hexagonal Ru (#194), Ge solute–vacancy exchange jump into a neighboring Ru site, hop length 2.7 Å, hop vector (1, 1, 0) in units of the lattice vectors a, b, c by DFT (PBEsol) (remark: not checked against measurements) => migration barrier 0.57 eV
cubic W (#229), Sn solute–vacancy exchange jump into a neighboring W site, hop length 2.74 Å, hop vector (0.5, 0.5, 0.5) in units of the lattice vectors a, b, c by DFT (r2SCAN) (remark: not checked against measurements) => migration barrier 0.54 eV
cubic Mo (#229), Si solute–vacancy exchange jump into a neighboring Mo site, hop length 2.73 Å, hop vector (0.5, 0.5, 0.5) in units of the lattice vectors a, b, c by DFT (r2SCAN) (remark: not checked against measurements) => migration barrier 0.52 eV
cubic Ta (#229), Re solute–vacancy exchange jump into a neighboring Ta site, hop length 2.86 Å, hop vector (0.5, 0.5, 0.5) in units of the lattice vectors a, b, c by RPBE (remark: not checked against measurements) => migration barrier 1.27 eV